Computed values

Q: What does r2SCAN meta-GGA give for a (01-1)-oriented surface of HgTi2O5 [P-1]?
A: The surface energy is 0.58 J/m².

Q: What does r2SCAN meta-GGA give for a (104)-oriented surface of Pt4HgZn3 [P4/mmm]?
A: The surface energy is 1.29 J/m².

Task: estimate the r2SCAN meta-GGA result for a (110)-oriented surface of Mg4B6O12Te [I-43m].
Answer: surface energy 1.09 J/m²

Task: estimate the r2SCAN meta-GGA result for a (100)-oriented surface of Rb2LiFeF6 [Fm-3m].
Answer: surface energy 0.45 J/m²

Q: What does r2SCAN meta-GGA give for a (112)-oriented surface of Fe5CoB2 [Pmmm]?
A: The surface energy is 2.63 J/m².

Q: What does r2SCAN+rVV10 give for a (1-11)-oriented surface of Cs2TlSb7 [P-1]?
A: The surface energy is 0.20 J/m².

Task: estimate the r2SCAN meta-GGA result for a (111)-oriented surface of LaLu2Si6N11 [P4bm].
Answer: surface energy 1.74 J/m²

Q: What does DFT (PBEsol) give for a (01-12)-oriented surface of Cs6ZnTl6Sn6 [R-3] (remark: perhaps lowered by a distortion)?
A: The surface energy is 0.12 J/m².

Q: What does r2SCAN meta-GGA give for a (110)-oriented surface of Al2SiSe [I-42d]?
A: The surface energy is 0.78 J/m².

Task: estimate the r2SCAN+rVV10 result for a (100)-oriented surface of CdZn3Se4 [P21].
Answer: surface energy 0.49 J/m²

Q: What does r2SCAN+rVV10 give for a (010)-oriented surface of Au2Zn3 [Cmcm]?
A: The surface energy is 0.93 J/m².

Task: estimate the r2SCAN meta-GGA result for a (001)-oriented surface of La2ZnO4 [Pnma].
Answer: surface energy 0.92 J/m²

Q: What does r2SCAN+rVV10 give for a (20-1)-oriented surface of PbAs2Te4 [C2/c]?
A: The surface energy is 0.33 J/m².

Task: estimate the r2SCAN+rVV10 result for a (103)-oriented surface of C11b WSi2.
Answer: surface energy 2.86 J/m²

Q: What does r2SCAN+rVV10 give for a (101)-oriented surface of BiInSe2 [P4/mmm]?
A: The surface energy is 0.22 J/m².

Q: What does r2SCAN meta-GGA give for a (112)-oriented surface of orthorhombic GdFeO3?
A: The surface energy is 1.25 J/m².

Q: What does DFT (PBEsol) give for the (10-17) surface of Ca2Pt3In [R-3m]?
A: The surface energy is 1.21 J/m².

Task: estimate the r2SCAN meta-GGA result for a (011)-oriented surface of TaNb6Al [Pmm2].
Answer: surface energy 2.55 J/m²

Q: What does r2SCAN+rVV10 give for a (10-12)-oriented surface of CsAu4 [P-6m2] (remark: perhaps lowered by a distortion)?
A: The surface energy is 0.50 J/m².

Q: What does r2SCAN+rVV10 give for the (021) surface of KCdBSe3 [Cc]?
A: The surface energy is 0.39 J/m².

Task: estimate the r2SCAN meta-GGA result for a (001)-oriented surface of HfNb2Cu [P4/nmm].
Answer: surface energy 2.03 J/m²

Q: What does r2SCAN meta-GGA give for the (001) surface of VW4Mo4 [Fmmm]?
A: The surface energy is 3.14 J/m².

Task: estimate the r2SCAN+U result for a (001)-oriented surface of LiFe2AlRh2O8 [P43212].
Answer: surface energy 1.60 J/m²

Task: estimate the r2SCAN meta-GGA result for a (021)-oriented surface of SrGa2Si4 [Cmc21].
Answer: surface energy 1.12 J/m²

Q: What does r2SCAN meta-GGA give for the (10-13) surface of MoSi2 [P6222]?
A: The surface energy is 2.35 J/m².

Task: estimate the r2SCAN meta-GGA result for a (001)-oriented surface of Ta5Al3 [P-4m2].
Answer: surface energy 2.21 J/m²

Task: estimate the r2SCAN meta-GGA result for a (101)-oriented surface of CaMnO3 [Pnma] (remark: may be polar).
Answer: surface energy 1.44 J/m²

Task: estimate the r2SCAN+D4 result for a (010)-oriented surface of GeTe [Cmc21].
Answer: surface energy 0.11 J/m²

Q: What does r2SCAN meta-GGA give for a (131)-oriented surface of Sc3SiSe2 [C2/c]?
A: The surface energy is 0.67 J/m².

Task: estimate the r2SCAN meta-GGA result for a (100)-oriented surface of BeCr2S4 [Fd-3m].
Answer: surface energy 0.79 J/m²

Task: estimate the r2SCAN meta-GGA result for a (103)-oriented surface of CdZn2As2 [I41/acd].
Answer: surface energy 0.52 J/m²

Q: What does r2SCAN meta-GGA give for a (111)-oriented surface of Tl2SnCl6 [Fm-3m]?
A: The surface energy is 0.07 J/m².